## TaTi2C in P63/mmc, hexagonal, 5 GPa
GGA-PBEsol results
mean density of states in a window of roughly ±0.2 eV centred on E_F: 0.888 states/eV per atom